DFT results

r2SCAN run on LiPuAs2 in No. 11 (remark: the magnetic order is undecided) finished: largest atomic moment = 4.82 μB, magnetisation = 0.00 T, size of the spin polarisation at Fermi level = 0.00 %, lead of parallel spins over the best other order = -4 meV per magnetic atom
r2SCAN run on MnAl3 in I4/mmm finished: largest atomic moment = 2.91 μB, magnetisation = 0.00 T, size of the spin polarisation at Fermi level = 0.00 %, lead of parallel spins over the best other order = -41 meV per magnetic atom